First-principles data

RPBE//r²SCAN+rVV10 predicts that O/Cl-Ge(111) (one Cl atop every surface Ge, 14.4 O per nm²) (1.25 nm² surface cell) (remark: a rebuilt layer, which a real surface needn't reach; r2SCAN+rVV10 missed its lab check on level shifts) has a change in the vacuum level from the unmodified surface, with potentials aligned deep in the slab of -0.12 eV.
RPBE//r²SCAN+rVV10 gives the surface formed by adsorbing HCl on bare Cu₂O(111) at an areal density of 2.4 nm⁻² (1.24 nm² surface cell) (remark: a rebuilt layer, which a real surface needn't reach) a change in the vacuum level from the unmodified surface, with potentials aligned deep in the slab of -0.18 eV.
rev-vdW-DF2//r²SCAN+rVV10 gives the HBr/α-MoO₃(010) adsorption system (1.5 molecules nm⁻², initially clean surface) (1.29 nm² surface cell) (remark: the slab may be too thin) a change in the vacuum level from the unmodified surface, with potentials aligned deep in the slab of -0.04 eV.
r²SCAN+rVV10 predicts that F/GaN(10-10) with 8.1 F atoms nm⁻² adsorbed on the originally clean surface (0.99 nm² surface cell) (remark: a rebuilt layer, which a real surface needn't reach) has a change in the vacuum level from the unmodified surface, with potentials aligned deep in the slab of 1.76 eV.